Compound; Symmetry; Case; Functional; Remark; Result
niobium monoarsenide (NbAs); I4₁md, no. 109; +0.75% shear deformation between [100] and [001]; r²SCAN+D3(BJ)-ATM+SOC; -; "energy relative to the unstrained cell 0.248 meV/atom; shear stress 0.593 GPa"
karrooite (magnesium dititanate); Cmcm, no. 63; +1.8% shear deformation between [010] and [100]; rigid-ion Morse (force field); -; "energy relative to the unstrained cell 0.823 meV/atom; shear stress 1.260 GPa"
Cu₂HgGeSe₂Te₂; Amm2, no. 38; under uniaxial strain of +3.6% in the [100] direction; PET-OMAD-S+D3(BJ) (machine-learned potential); -; "energy relative to the unstrained cell 4.987 meV/atom; uniaxial stress, positive in tension 1.804 GPa"
La₂Pt₂SiGe₃; Amm2, no. 38; under uniaxial strain of +1.5% in the [001] direction; GGA-PBEsol; doubtful; energy relative to the unstrained cell 1.684 meV/atom
zinc metasilicate (ZnSiO₃); Ibam, no. 72; under uniaxial strain of -1% in the [001] direction; GGA-PBEsol; -; "energy relative to the unstrained cell 0.764 meV/atom; uniaxial stress, positive in tension -1.749 GPa"
copper(I) gallium oxide (CuGaO₂); Pna2₁, no. 33; (010) in-plane biaxial strain of -0.8%; MACE-MPA-0 (machine-learned potential); -; "energy relative to the unstrained cell 0.519 meV/atom; mean in-plane stress, positive in tension -0.802 GPa"
BiSb3SeTe5; -; sheet, +1% uniaxial strain in its plane, at right angles to a shortest lattice vector; r²SCAN; -; "energy relative to the unstrained cell 0.525 meV/atom; uniaxial stress, positive in tension 0.538 N/m"
Zr₆CN₅; C2/m, no. 12; uniaxially strained by +2% along [010], zero transverse strain; SevenNet-0 (machine-learned potential); -; "energy relative to the unstrained cell 5.674 meV/atom; uniaxial stress, positive in tension 7.162 GPa"
Nb₂V₃Mo; R-3m, no. 166; (0001) in-plane biaxial strain of -2%; r²SCAN+SOC; -; "energy relative to the unstrained cell 11.48 meV/atom; mean in-plane stress, positive in tension -5.945 GPa"
Fe₃Ge; Fm-3m, no. 225; under uniaxial strain of +1.5% in the [111] direction; MACE-MPA-0 (machine-learned potential); -; "energy relative to the unstrained cell 2.333 meV/atom; uniaxial stress, positive in tension 4.090 GPa"
MgZrF6; P4/mmm; +2.4% biaxial strain in the (001) plane; GGA-PBEsol; -; "energy relative to the unstrained cell 12.48 meV/atom; mean in-plane stress, positive in tension 5.256 GPa"
CsCl-type IrAl; -; under uniaxial strain of +1.5% in the [001] direction; GGA-PBEsol; -; "energy relative to the unstrained cell 2.148 meV/atom; uniaxial stress, positive in tension 2.060 GPa"
Ba₄PbSeI₂; P2/m, no. 10; under biaxial strain of -4.5% in the (001) plane, other dimensions fixed; GGA-PBEsol; -; "energy relative to the unstrained cell 31.38 meV/atom; mean in-plane stress, positive in tension -2.956 GPa"
Ba2InP2; Cmc21; +1% biaxial strain in the (001) plane; r²SCAN; -; "energy relative to the unstrained cell 1.089 meV/atom; mean in-plane stress, positive in tension 0.578 GPa"
Bi3SbS3; P21/m; +2% biaxial strain in the (100) plane, other dimensions held; GGA-PBEsol; -; "energy relative to the unstrained cell 5.845 meV/atom; mean in-plane stress, positive in tension 1.561 GPa"
CaY₃Al₈; R3m, no. 160; (0001) in-plane biaxial strain of -3%; MACE-MPA-0 (machine-learned potential); -; "energy relative to the unstrained cell 18.99 meV/atom; mean in-plane stress, positive in tension -5.265 GPa"
MnIrCoSn; F-43m, no. 216; under uniaxial strain of +1% in the [110] direction; CHGNet 0.3.0 (machine-learned potential); -; "energy relative to the unstrained cell -0.031 meV/atom; uniaxial stress, positive in tension -0.128 GPa"
AgHF2; P63/mmc; +2.4% biaxial strain in the (0001) plane, other dimensions held; GGA-PBEsol; -; "energy relative to the unstrained cell 2.733 meV/atom; mean in-plane stress, positive in tension 1.885 GPa"
lithium hexafluoromolybdate(IV) (Li₂MoF₆); P312, no. 149; (0001) in-plane biaxial strain of -1%; PET-OMat-S (machine-learned potential); -; "energy relative to the unstrained cell 0.667 meV/atom; mean in-plane stress, positive in tension -0.910 GPa"
Nb₇Ru; Im-3m, no. 229; uniaxially strained by +4.5% along [001], zero transverse strain; GFN1-xTB (tight binding); -; "energy relative to the unstrained cell 19.09 meV/atom; uniaxial stress, positive in tension 6.792 GPa"
ZrTi₂MoN₄; R3m, no. 160; under biaxial strain of -1.5% in the (0001) plane, other dimensions fixed; GGA-PBEsol; -; "energy relative to the unstrained cell 10.04 meV/atom; mean in-plane stress, positive in tension -10.67 GPa"
Pb₂ScBiO₆; R-3, no. 148; uniaxially strained by +1.5% along [0001], zero transverse strain; r²SCAN; -; "energy relative to the unstrained cell 1.249 meV/atom; uniaxial stress, positive in tension 2.342 GPa"
La₂RhIn₈; P4/mmm, no. 123; +1.5% shear deformation between [001] and [110]; PET-OMat-S (machine-learned potential); -; "energy relative to the unstrained cell 0.574 meV/atom; shear stress 0.479 GPa"
Au₂CuSn₄; C2/m, no. 12; under biaxial strain of +4.5% in the (010) plane, other dimensions fixed; r²SCAN; doubtful; energy relative to the unstrained cell 39.08 meV/atom